Simulation summary

| Formula | Case | Functional | Remark | Result |
|---|---|---|---|---|
| isolated neutral Sr–Ru atom pair | lowest-energy state found, with respect to the isolated atoms | scalar-relativistic ωB97M-V | not checked against measurements; the basis may hold a barely bound electron too tightly | interaction energy (0.4 Å apart) 4861.8 eV |
| isolated neutral Pd–I atom pair | lowest-energy state found, with respect to the isolated atoms | scalar-relativistic MP2 | not checked against measurements | interaction energy (1.6 Å apart) 16.18 eV; interaction energy (1.8 Å apart) 4.637 eV; interaction energy (2 Å apart) 0.300 eV; interaction energy (2.2 Å apart) -1.298 eV |
| an isolated pair of neutral Co and Sr atoms | lowest electronic state found, relative to the separate atoms | scalar-relativistic MP2 | not checked against measurements; less sure, as one determinant describes the pair poorly; far from CCSD(T), as second order isn't enough | interaction energy (1.6 Å apart) 2.363 eV; interaction energy (1.8 Å apart) 0.027 eV |
| isolated neutral V–Cs atom pair | lowest-energy state found, with respect to the isolated atoms | scalar-relativistic CCSD(T) | not checked against measurements | interaction energy (0.4 Å apart) 3815.9 eV; interaction energy (0.45 Å apart) 2769.4 eV; interaction energy (0.5 Å apart) 2018.7 eV; interaction energy (0.6 Å apart) 1102.1 eV; interaction energy (0.7 Å apart) 651.5 eV; interaction energy (0.8 Å apart) 412.5 eV |